Computed values

compound, symmetry, case, theory, work function Φ [eV]
HoTe3 (holmium telluride), #4, (001) slab, r²SCAN+D4, 6.2